Computed values

formula; space group; method; total magnetic moment [μB per formula unit]; magnetization [T]
BiCmCl6; #5; r²SCAN+rVV10; 7; 0.33